{"formula": "MnCo5Al4", "sg": "P4/mmm", "case": "(001) surface, ending in Mn over Co and, on the other side, ending in Co over Al, Co, Al, Co, Al, Co and Al", "xc": "r²SCAN", "averaged surface energy E_surf [J/m²]": 2.28, "mean tensile surface stress averaged over in-plane directions [N/m]": 3.5}
{"formula": "WBe22", "sg": "Fd-3m", "case": "(110) surface, ending in 2 Be over 2 Be and 2 Be and, on the other side, ending in 5 Be over WBe6", "xc": "r²SCAN", "averaged surface energy E_surf [J/m²]": 2.53, "mean tensile surface stress averaged over in-plane directions [N/m]": 1.6}
{"formula": "La₃Y₄S₈", "sg": "C2/m", "case": "(001)-oriented surface, S-terminated, with La₃YS₂ beneath and, on the other side, Y₃S₄-terminated, with S beneath", "xc": "r²SCAN", "averaged surface energy E_surf [J/m²]": 0.64, "mean tensile surface stress averaged over in-plane directions [N/m]": 1.1}
{"formula": "MgV6O15", "sg": "Cm", "case": "(100) surface, ending in O over O and O and, on the other side, ending in O over Mg", "xc": "r²SCAN", "averaged surface energy E_surf [J/m²]": 0.56, "mean tensile surface stress averaged over in-plane directions [N/m]": -1.0}
{"formula": "Zr₂Ni₂Sn", "sg": "P4/mbm", "case": "(110)-oriented surface, terminated by a half-occupied layer of Sn, with Zr beneath", "xc": "r²SCAN", "averaged surface energy E_surf [J/m²]": 1.84, "mean tensile surface stress averaged over in-plane directions [N/m]": 1.5}
{"formula": "CaLa₂Ag₃", "sg": "P4/mmm", "case": "(001)-oriented surface, Ca-terminated, with Ag beneath and, on the other side, Ag-terminated, with La beneath", "xc": "r²SCAN", "averaged surface energy E_surf [J/m²]": 0.87, "mean tensile surface stress averaged over in-plane directions [N/m]": 0.4}
{"formula": "Hf₃Zn₃N", "sg": "Fd3̄m", "case": "(110)-oriented surface, Zn-terminated, with 2 Hf beneath and, on the other side, Hf₂Zn₃N-terminated, with Zn beneath", "xc": "r²SCAN", "averaged surface energy E_surf [J/m²]": 2.07, "mean tensile surface stress averaged over in-plane directions [N/m]": 2.0}
{"formula": "Zr₄CuP", "sg": "P4/mcc", "case": "(100)-oriented surface, Cu-terminated, with Zr beneath and, on the other side, Zr-terminated, with Zr and P beneath", "xc": "r²SCAN", "averaged surface energy E_surf [J/m²]": 1.97, "mean tensile surface stress averaged over in-plane directions [N/m]": 1.9}